Computed values

Calculations on MnCoB (space group Pmma, no. 51) with r2SCAN meta-GGA yield a net magnetization of 1.32 Bohr magnetons per atom. With HSE06 hybrid DFT, we obtain for KH4Cl5 (space group I41/a) a calculated lowest direct bandgap of 7.19 eV. Calculations on ZnNiF4 (space group Cmmm, no. 65) with r2SCAN meta-GGA yield a V/N of 11.3 A^3/atom. With HSE06 hybrid DFT, we obtain for ScAl3C2O2 (space group P3m1, no. 156) a calculated bandgap energy of 1.24 eV. With DFT (PBE), we obtain for NaOCN (space group P2_12_12_1, no. 19) a density ρ of 1.56 g/cm³, a formation energy ΔEcp relative to the most competing phases of 41 meV/atom and a crystal binding energy relative to isolated atoms of 5.25 eV atom⁻¹. Calculations on NiHfS2 (space group P3m1, no. 156) with r2SCAN meta-GGA yield a net magnetization of 0.00 Bohr magnetons per atom. With r2SCAN+U, we obtain for FeOF (space group Pmn2_1, no. 31) a density ρ of 4.55 g/cm³. As measured, FeOF (rutile, P42/mnm) has a density of 4.53 g/cm³ (directly observed density). With r2SCAN meta-GGA, we obtain for TlRuF6 (space group R-3m) a largest local moment of 1.62 μ_B, a volume magnetization μ0M of 0.00 T and a FM stabilisation energy against the most favourable competing order of -4 meV per magnetic atom.